[DFT (r2SCAN)] indium zinc oxide (amorphous, 1 In per 1 Zn), O atom (bonded to 1 In and 2 Zn at 1.87 to 2.03 Å), quenched, defect-free, sample ID 5 (remark: such values missed their lab check; a learned potential made the glass): oxygen-17 quadrupolar coupling C_Q = 4.52 MHz, electric-field-gradient (EFG) asymmetry η = 0.82
[rev-vdW-DF2] hydroxylated α-cristobalite SiO2(101) (single silanols, 4.9 OH/nm²), band of the Hf-O stretch of OH bonded to Hf (mixed with the motion of the slab's own bonds; the highest in wavenumber of 3 such; one mode per cell) at the reacting site before the step Hf-O-H* + TiCl4 → Hf-O-TiCl3* + HCl (earlier: HfCl4 binds at O-H and loses Cl as HCl, then H2O replaces the grafted group's Cl with OH, releasing HCl (three times)), cell area 1.6 nm² (remark: such values missed their lab check in r2SCAN+rVV10; less sure, as it couples to atoms that were held): harmonic normal-mode frequency = 684 cm⁻¹
[optB88-vdW//rev-vdW-DF2] reaction Ti(CH3CH(CH3)O)* → Ti(CH3C(CH3)O)* + H* on Si/Ti-terminated Ti5Si3(0001) (remark: the same calculation in rev-vdW-DF2 missed its lab check; the program warned about an electronic state): activation energy from the adsorbed reactant = 0.40 eV
[RPBE] InAs (space group F-43m), under a constant hydrostatic pressure of 4 GPa, in tension along [100], other stresses relaxed, stress and strain counted from the hydrostatic state (remark: past the first instability in r2SCAN): true stress at 22.5% tensile strain = 12.0 GPa, true stress at 25% tensile strain = 12.7 GPa, true stress at 27.5% tensile strain = 13.1 GPa, true stress at 30% tensile strain = 13.3 GPa, true stress at 31.2% tensile strain = 13.2 GPa, true stress at 32.5% tensile strain = 12.8 GPa
[rev-vdW-DF2] reaction 3 TiSi(s) + SiH3CH3(g) → 2 TiSi2(s) + TiC(s) + 3 H2(g) (remark: not checked against measurements): reaction energy (electronic) = -0.01 eV, reaction free energy ΔG(T = 200 °C, p_i = 1 bar for each gas) = -1.32 eV, reaction free energy ΔG(T = 300 °C, p_i = 1 bar for each gas) = -1.52 eV, reaction free energy ΔG(T = 400 °C, p_i = 1 bar for each gas) = -1.72 eV
[ωB97M-V//ωB97X-D3(BJ)] protonolysis channel of the gas-phase AlH(CH3)2 + CH3C(O)OH reaction leading to Al(CH3C(O)O)(CH3)2 + H2: ΔH_rxn at 298 K = -208.2 kJ/mol, reaction Gibbs free energy (T = 100 °C, p = 1 bar) = -182.9 kJ/mol, reaction Gibbs free energy (T = 200 °C, p = 1 bar) = -176.5 kJ/mol, reaction Gibbs free energy (T = 300 °C, p = 1 bar) = -170.3 kJ/mol, reaction Gibbs free energy (T = 400 °C, p = 1 bar) = -164.4 kJ/mol
[r²SCAN+rVV10//rev-vdW-DF2] surface reaction Hf(NH)F2(ads) → Hf(HF)NF(ads) on HfN(100) with Hf/N termination (remark: this method puts whole depositions too far uphill): ΔE_r (each adsorbed species calculated separately) = 2.67 eV
[HSE06 ΔSCF on r²SCAN+rVV10 geometries] hydroxylated monoclinic (-111) HfO2 with surface densities of 2.3 × 10¹⁴ cm⁻² terminal OH, 2.3 × 10¹⁴ cm⁻² bridging OH and 2.3 × 10¹⁴ cm⁻² H2O, surface Hf atom (bonded to 6 O, and to O of the adsorbate; 2.0 Å below the adsorbate-free surface's top heavy atom) beside intact adsorbed acetylacetone (enol), coverage 0.76 × 10¹⁴ cm⁻² (remark: its lab check passed, but had no case like this; its calibration, in a metal, may not carry over; at best metastable, as a reacted form is lower; less sure for a transition metal in a compound): binding energy E_b of the hafnium 4f7/2 level with respect to the vacuum level of the surface without adsorbates (calibrated to one measured line) = 21.13 eV
[DFT (PBEsol)] polar Pca2₁ phase of Hf0.75Zr0.25O2 with 6.25 cat.% Si, stress-free, Hf23Zr7Si2O64 SQS supercell, one configuration (remark: not checked against measurements; uncertain, as one strain is very soft): polycrystalline bulk modulus in the Hill approximation = 186 GPa, G_VRH = 84 GPa
[harmonic transition-state theory on r²SCAN+rVV10//rev-vdW-DF2] cleavage of cyclo[C(CH)CHCHCHCH]* to cyclo[C(C)CHCHCHCH]* + H* on HfSi(210), Si termination, with axis lengths b < c < a (remark: the same calculation in rev-vdW-DF2 missed its lab check on barriers): log10(k_f/s⁻¹) at 200 °C = 5.0, log10(k_f/s⁻¹) at 300 °C = 6.4, log10(k_f/s⁻¹) at 400 °C = 7.4, 300 °C reverse rate constant per site at unit coverages, log10(k/s⁻¹) = 7.9
[LAK on r²SCAN geometries] amorphous In-Ga-Zn oxide (In:Ga:Zn = 3:1:1), Zn atom (bonded to 4 O; 2.56 Å from the defect) at interstitial H (charge +1; as a hydroxyl; nearest metals In at 2.4 Å, Zn at 2.6 Å, In at 2.6 Å, In at 2.9 Å and Ga at 3.0 Å) (remark: such values missed their lab check; a learned potential made the glass): QCC C_Q for Zn-67 = -15.7 MHz
[HSE06-D3//r²SCAN+rVV10] SiH2I2-adsorbed hydroxylated wurtzite ZnO(0001) slab with 5.6 bridging OH/nm², molecular adsorption, coverage 0.92 nm⁻² (remark: not checked against measurements; the slab has an unscreened polarization field; at best metastable, as a reacted form is lower in r2SCAN+rVV10; a bond of the surface opens): adsorption energy E_ads (negative = exothermic) = -2.06 eV
[LAK on r²SCAN geometries] indium zinc oxide (amorphous, 2 In per 1 Zn), O atom (of a hydroxyl; neighbours Zn at 2.05 Å (which has 4 O), In at 2.21 Å (5 O), In at 2.26 Å (4 O); H at 0.975 Å; 0.97 Å from the defect) at interstitial H (charge -1; as a hydroxyl; nearest metals Zn at 2.5 Å, Zn at 2.6 Å, Zn at 2.6 Å, In at 2.7 Å and In at 2.8 Å) (remark: such values missed their lab check; a learned potential made the glass; it may ionize in a larger cell; metals trap two of the electrons, and in HSE06 such forms are almost never as stable as charge +1): oxygen-17 quadrupolar coupling C_Q = -6.77 MHz, electric-field-gradient (EFG) asymmetry η = 0.54
[HSE06 on r²SCAN geometries] low-density amorphous SiO2 with a single Mo interstitial, in charge state +1, E_F = (E_VBM + E_CBM)/2, averaged over the most favourable site per cell (remark: not checked against measurements; the glass is a bond-switching model): E_sol (ref. free Mo atom) = -1.48 eV
[r²SCAN+rVV10] amorphous Al2O3 with 7.2 F per nm², ligand transfer F* + HI → I* + HF, which hands I to a top Al atom (originally bonded to 2 O and 2 F), 1.11 nm² cell (remark: this method missed its lab check on barriers; a lower path may exist; one patch of a glass that a learned potential made; the barrier may be largely the molecule's release from another site; the surface is metastable, as it has a lower form): forward activation barrier starting from the adsorbed reactant = 0.85 eV, E_TS relative to the separated reactants = 0.27 eV, barrier for the reverse step, starting from the adsorbed products = 0.18 eV, overall barrier height with desorption, max(E_j − E_i) for state j after state i = 0.94 eV
[LC-ωPBE-D3(BJ)/SMD//B3LYP-D4] reaction SiF3-SiH2SiH3 + OH⁻ (Si-Si cleavage, aqueous, Si cluster model), plus 3 explicit H2O, etchant conc. 1 M, proceeding associatively (remark: this method missed its lab check): ΔG‡ at 25 °C (maximum rise in G from the reactants or any prior minimum) = 81.5 kJ/mol, lg(k/s⁻¹) per bond from Eyring theory at 25 °C and c(etchant) = 1 mol/L = -1.5
[rev-vdW-DF2//r²SCAN+rVV10] otherwise clean pseudomorphic Si0.5Ge0.5(001)-2×1 on Si (−2.0% in-plane strain), reaction SiCl2* → SiCl* + Cl* (decomposition of an adsorbed fragment; the group's Cl moves to a surface Si atom that is two bonds from its site) bridging the two atoms of one dimer (Si and Si), 2.36 nm² surface cell (remark: r2SCAN+rVV10 missed its lab check on barriers; may be too high, as neighbouring dimers tilt alike at a saddle; one random arrangement of the alloy): ΔE‡ = 0.35 eV, energy barrier of the reverse step = 0.49 eV
[r²SCAN-D4/SMD//B3LYP-D4] the aqueous cleavage of the Si-N bond of SiF3-N(SiH3)2 (a cluster model of silicon nitride) by water (helped by H2PO4⁻), 3 further explicit waters, etchant at 1 mol/L, associative path (remark: this method missed its lab check; another of the molecules may react from a side branch more easily; another path, with a much lower barrier, may be taken instead; ωB97M-V's Si-N barriers are far below those from measured etch rates): ΔG‡ at 25 °C (maximum rise in G from the reactants or any prior minimum) = 38.7 kJ/mol
[hybrid DFT (HSE06)] sinoite (Si2N2O), point defect Co_Si, charge 0, spin 5/2, about C1 symmetry, nucleus: Si with 1 O at 1.62 Å and 3 N at 1.71 to 1.73 Å, 2.98 Å from the atom with the most spin: atomic spin population (Voronoi partitioning) = 0.017 electrons, PAW-sphere s spin population of the atom = 0.001 electrons, site-projected net spin of p character (PAW sphere) = 0.004 electrons, d-orbital spin population in the atom's PAW sphere = 0.007 electrons
[r²SCAN with HSE06 band edges] cubic InAl3As4 (space group P-43m), point defect Ca_Al, ordered alloy, under the most favorable growth conditions for the defect, Δμ_Ca = -2.56 eV and Δμ_Al = -1.21 eV relative to the elemental phases (remark: not converged with the cell's size; not checked against measurements): formation energy at the VBM for charge state -1 = 2.53 eV, formation energy (E_F = E_g/2) = 1.45 eV
[HSE06 ΔSCF on r²SCAN+rVV10 geometries] surface-hydroxylated anatase TiO2(001) (4.7 OH_t/nm²), surface O atom (bonded to 2 Ti, and to Hf of the adsorbate; 0.9 Å below the adsorbate-free surface's top heavy atom) beside intact adsorbed HfI4, coverage 0.78 × 10¹⁴ cm⁻² (remark: its lab check passed, but had no case like this; the real surface's full reconstruction is left out): binding energy E_b of the oxygen 1s level with respect to the vacuum level of the surface without adsorbates (calibrated to one measured line) = 535.98 eV, E_B(O 1s) − E_B(substrate O 1s) = 0.22 eV
[PBE0-D3(BJ)/SMD//B3LYP-D4] the aqueous cleavage of the Cd-S bond of Cd(OH)(H2O)2-SH (a cluster model of CdS) by HF, 3 further explicit waters, etchant at 1 mol/L, a path on which the metal first binds the new group (remark: this method missed its lab check; the metal has fewer neighbors than in many solids, so may react far more easily than its film; the metal may hold too few waters; ωB97M-V's barriers on metals are below measured ones): ΔG‡ at 25 °C (maximum rise in G from the reactants or any prior minimum) = 68.4 kJ/mol, lg(k/s⁻¹) per bond from Eyring theory at 25 °C and c(etchant) = 1 mol/L = 0.8
[LAK on r²SCAN geometries] heavily Mo-doped α-Ga2O3 (R-3c), [Mo] = 6.5×10²⁰ cm⁻³ (1.56% of Ga sites), neutral dopants in a periodic supercell, undoped r2SCAN lattice parameters, without SOC (remark: not checked against measurements): theoretical mean energy of the majority-spin Mo d level in the gap above the valence band edge = 2.67 eV, theoretical minimum energy of the spin-majority Mo d level in the band gap, measured from the valence band maximum = 2.63 eV, theoretical maximum energy of the majority-spin Mo d-derived gap states above the VBM = 2.75 eV, occupancy of the majority-spin in-gap Mo d level = 100 %, localization on Mo of the majority-spin Mo d level in the gap = 79 %
[HSE06 at r²SCAN's lattice] 4H-SiC, (B_Si–O_i) defect complex, 4H polytype, charge 0, C1 but nearly Cs symmetry, local vibrational mode: the 2nd highest of 3: mode frequency (harmonic) = 1056 cm⁻¹